First-principles data

1. rhombohedral Hf2Ti3Al2C3 (#166), point defect Ta_Ti (3-fold site), substitution level 1/12: SevenNet-l3i5 (machine-learned potential) substitution energy 0.28 eV
2. cubic W3Cr (#225), point defect Ni_Cr, substitution level 1/8: LDA (remark: doubtful: it includes the strain energy of another functional's geometry) substitution energy 0.67 eV
3. A15 Mo3Al, Bi substituting for Al, 1 in 8: r2SCAN substitution energy 2.88 eV
4. orthorhombic Nb13Rh3 (#38), point defect Ag_Rh (next to 12 Nb and 2 Rh), substitution level 1/6: N12 (remark: doubtful: it includes the strain energy of another functional's geometry) substitution energy 1.66 eV
5. FeSi-type cobalt monosilicide, point defect Au_Si, substitution level 1/16: vdW-DF2 (remark: doubtful: it includes the strain energy of another functional's geometry) substitution energy 2.21 eV
6. Ti4MoCo3 (P4/mmm), Hf substituting for Ti (next to 4 Co, 4 Mo and 6 Ti), 1 in 16: rMS-RPBEl (remark: doubtful: it includes the strain energy of another functional's geometry) substitution energy 0.29 eV
7. MoSi2-type Au2Al (#139), point defect Sb_Al, substitution level 1/9: r2SCAN (remark: doubtful: it includes the strain energy of another functional's geometry) substitution energy 1.97 eV
8. C14 Be2W (#194), point defect Cr_W, substitution level 1/12: revTPSS (remark: doubtful: it includes the strain energy of another functional's geometry) substitution energy 0.46 eV
9. tetragonal LaGe2TaO8 (#82), point defect Al_Ge (site 1 of 2), substitution level 1/4: TM (remark: doubtful: it includes the strain energy of another functional's geometry) substitution energy -1.24 eV
10. tetragonal Cd3SeTe2 (#115), point defect S_Te (site 2 of 3), substitution level 1/8: r²SCAN+rVV10+SOC (remark: doubtful: it includes the strain energy of another functional's geometry) substitution energy -0.57 eV
11. trigonal MgCd4Hg3S8 (#156), point defect Zn_Hg (site 3 of 3), substitution level 1/9: r²SCAN+D3(BJ) substitution energy -1.46 eV
12. monoclinic Ni5AuAgIn5 (#8), point defect Cu_Ni (site 1 of 3), substitution level 1/15: TM (remark: doubtful: it includes the strain energy of another functional's geometry) substitution energy 0.25 eV
13. Ir2NiGa (Fm-3m), Ru substituting for Ir, 1 in 16: AM05 (remark: doubtful: it includes the strain energy of another functional's geometry) substitution energy 0.16 eV
14. RbLiCrO4 (P63), Hg substituting for Li, 1 in 6: vdW-DF2 (remark: doubtful: it includes the strain energy of another functional's geometry) substitution energy 5.22 eV
15. orthorhombic WAlO4 (#65), point defect Ta_W, substitution level 1/4: HSE06 (remark: doubtful: the cell's symmetry or starting geometry may have kept it from a lower structure) substitution energy -3.01 eV
16. cubic IrPd7 (#225), point defect Co_Ir, substitution level 1/4: PBEsol (remark: doubtful) substitution energy 0.05 eV
17. WSi5C6 (P2), B substituting for C (next to 3 Si and 1 W), 1 in 12: PBEsol substitution energy 0.20 eV
18. MgLaRu2Ge2 (P4mm), Cu substituting for Ru, 1 in 8: r2SCAN substitution energy 1.28 eV
19. O1-nickel dioxide, point defect Ru_Ni, substitution level 1/9: optB88-vdW (remark: doubtful: it includes the strain energy of another functional's geometry) substitution energy 0.07 eV
20. cubic WMn4Ru (#216), point defect Hf_W, substitution level 1/4: r2SCAN substitution energy -0.40 eV
21. cubic Au4In7Bi (#215), point defect Zn_In (site 1 of 3), substitution level 1/14: PBEsol+SOC substitution energy 0.30 eV
22. orthorhombic ordered CaGa0.5Al0.5 (#63), point defect Pb_Ga, substitution level 1/8: HSE06 (remark: doubtful: it includes the strain energy of another functional's geometry) substitution energy 0.02 eV
23. orthorhombic Ba2Mg4Sn3Ge (#21), point defect Cd_Mg (site 3 of 3), substitution level 1/12: PBEsol substitution energy 0.17 eV
24. HfPd3Ga2 (P-3m1), Cu substituting for Pd (next to 7 Ga, 1 Hf and 6 Pd), 1 in 18: PET-MAD-S 1.6 (machine-learned potential) substitution energy 1.19 eV